Calculated properties

Sc2Se3 (space group R-3m)
functional: PET-OMat-S+D3(BJ) (machine-learned potential)
C44: 14.92 GPa
VRH Poisson's ratio: 0.244

Zr3CN2 (space group I4/mmm)
functional: MACE-MPA-0 (machine-learned potential)
C44: 145.6 GPa
VRH Poisson's ratio: 0.230
polycrystalline longitudinal elastic wave velocity vl: 8.251 km/s
aggregate shear-wave velocity VS: 4.886 km/s
θD from the mean sound velocity: 695.1 K

cesium gold lutetium iodide (Cs2AuLuI6) (space group P4/mmm)
functional: PET-OMat-S (machine-learned potential)
C44: 0.51 GPa
VRH Poisson's ratio: 0.355

Fe3CoNi2 (space group P3m1)
functional: EAM (force field)
C44: 38.49 GPa
VRH Poisson's ratio: 0.359
polycrystalline longitudinal elastic wave velocity vl: 4.814 km/s
aggregate shear-wave velocity VS: 2.260 km/s
θD from the mean sound velocity: 337.4 K

TiSiC2 (space group P6_3mc)
functional: SevenNet-l3i5+D3(BJ) (machine-learned potential)
C44: 31.29 GPa
VRH Poisson's ratio: 0.353
polycrystalline longitudinal elastic wave velocity vl: 8.175 km/s
aggregate shear-wave velocity VS: 3.895 km/s
θD from the mean sound velocity: 574.8 K

TaSi5C6 (space group P3m1)
functional: MACE-MPA-0 (machine-learned potential)
C44: 90.89 GPa

VSiC2 (space group R3m)
functional: PET-MAD-S 1.6 (machine-learned potential)
C44: 80.08 GPa
VRH Poisson's ratio: 0.299
polycrystalline longitudinal elastic wave velocity vl: 9.524 km/s
aggregate shear-wave velocity VS: 5.100 km/s
θD from the mean sound velocity: 765.2 K

ZnSnO3 (space group R-3), on the lattice of ZnGeO3
functional: PET-OMat-S (machine-learned potential)
C44: 52.47 GPa

Hg2SSe (space group P3m1)
functional: DFT (PBE)
remark: doubtful
C44: 11.97 GPa
VRH Poisson's ratio: 0.362
polycrystalline longitudinal elastic wave velocity vl: 2.947 km/s
aggregate shear-wave velocity VS: 1.369 km/s
θD from the mean sound velocity: 149.5 K

hafnium tungsten oxide (Hf3WO8) (space group P-4m2)
functional: PET-OMat-S (machine-learned potential)
C44: 54.49 GPa
VRH Poisson's ratio: 0.280
polycrystalline longitudinal elastic wave velocity vl: 5.443 km/s
aggregate shear-wave velocity VS: 3.007 km/s
θD from the mean sound velocity: 448.5 K

niobium molybdenum carbide (NbMoC) (space group P4/nmm)
functional: MACE-MPA-0 (machine-learned potential)
C44: 116.8 GPa
VRH Poisson's ratio: 0.299
polycrystalline longitudinal elastic wave velocity vl: 7.333 km/s
aggregate shear-wave velocity VS: 3.926 km/s
θD from the mean sound velocity: 553.1 K

mercury hydride (HgH2) (space group P4_2/mnm)
functional: PET-MAD-S 1.6 (machine-learned potential)
C44: 3.52 GPa
VRH Poisson's ratio: 0.293

MoSi4C5 (space group P3m1)
functional: PET-OMAD-S (machine-learned potential)
C44: 82.90 GPa

copper indium oxide (CuInO2) (space group P6_3/mmc), same cell size and shape as CuScO2
functional: PET-MAD-S 1.6 (machine-learned potential)
C44: 3.60 GPa
VRH Poisson's ratio: 0.437

magnesium cadmium mercury sulfide (MgCdHgS3) (space group P3m1)
functional: PET-OMAD-S (machine-learned potential)
C44: 13.46 GPa
VRH Poisson's ratio: 0.378
polycrystalline longitudinal elastic wave velocity vl: 3.963 km/s
aggregate shear-wave velocity VS: 1.754 km/s
θD from the mean sound velocity: 203.9 K

indium scandium oxide (InScO3) (space group R32)
functional: MACE-MPA-0 (machine-learned potential)
C44: 68.09 GPa
VRH Poisson's ratio: 0.313
polycrystalline longitudinal elastic wave velocity vl: 6.789 km/s
aggregate shear-wave velocity VS: 3.544 km/s
θD from the mean sound velocity: 506.7 K